Computed values

formula; space group; system; theory; remark; result
non-crystalline InGaZnO₄; -; "In atom (neighbours O at 2.07, 2.12, 2.15 and 2.28 Å; H at 1.89 Å; nearest metal Ga at 3.14 Å; 1.89 Å from the defect) at interstitial H (charge -1; as H on metal; nearest metals In at 1.9 Å, In at 2.0 Å, Ga at 3.2 Å, Ga at 3.3 Å and Ga at 3.4 Å)"; DFT (r2SCAN); "such values missed their lab check, which had only other elements; a learned potential made the glass; usually not the lowest form at this charge; includes a lasting rearrangement of the glass; the sign means little, as η is near 1"; "quadrupole coupling C_Q of ¹¹⁵In -171 MHz; field-gradient asymmetry η 0.95"
surface reaction MoBr₄_ads + H_ads → MoBr₃_ads + HBr_ads on Si-terminated Mo₃Si(110); -; -; harmonic transition-state theory on optB88-vdW//rev-vdW-DF2; "the same calculation in rev-vdW-DF2 missed its lab check on barriers; probably too high; only an estimate, as no saddle converged"; "log10 of the forward rate constant in s⁻¹ (200 °C, per site at unit coverages) 3.0; log10 of the forward rate constant in s⁻¹ (300 °C, per site at unit coverages) 5.2; log10 of the forward rate constant in s⁻¹ (400 °C, per site at unit coverages) 6.8; log10 of the backward rate constant in s⁻¹ (300 °C, per site at unit coverages) 7.3"
TaN (tantalum nitride); P6̄m2, hexagonal; (101̄0) surface plane, WC prototype, asymmetric 17.8 Å slab optimized with 1×1 periodicity, cut across a 1.70 Å interplanar gap, one side ending in N and the other in Ta; DFT (r2SCAN); -; "work function (on the side cut with N outermost) 5.45 eV; work function (on the side cut with Ta outermost) 3.76 eV"
α-Al₂O₃; -; O vacancy defect, lowest formation energy configuration for each q; hybrid DFT (HSE06); not checked against measurements; "change in formation energy at a hydrostatic volume change of -1.5% (charge 0) -29 meV; change in formation energy at a hydrostatic volume change of +1.5% (charge 0) 22 meV; change in formation energy at -2% biaxial strain in the (001) plane (charge 0) -81 meV; change in formation energy at +2% biaxial strain in the (001) plane (charge 0) 33 meV; change in formation energy at -1% strain under uniaxial stress along [100] in the most favourable orientation (charge 0) -21 meV; change in formation energy at +1% strain under uniaxial stress along [100] in the most favourable orientation (charge 0) -10 meV"